Calculated properties

Compound; Functional; Crystallographic density Dx [g/cm³]; Energy above the convex hull of competing phases [meV atom⁻¹]; Cohesive energy Ec [eV per atom]; D(EF) [per eV per atom]; measured
CsCl-type PdBe; PBE; 8.47; -139; 4.30; 0.44; density 8.54 g/cm³ (X-ray density)